## PbCdSe₂ (R3m)
GLLB-SC results
remark: doubtful
average electron effective mass: 0.17 m0